## SrCaPd2CuGe3 (P1, triclinic), +2% uniaxial strain parallel to [001]
DFT (PBEsol) results
V/N: 19.6 A^3/atom